Simulation summary

| Crystal | Symmetry | Functional | Remark | Mean atomic volume [Å3/atom] |
|---|---|---|---|---|
| Zr2VMn intermetallic | R-3m | HSE06 hybrid DFT | doubtful: the cells may be in different spin or electronic states, so their differences needn't come from the stated change | 19.9 |
| ordered SiSe1.5S0.5 | P2_1 | HSE06+D3 | - | 26.7 |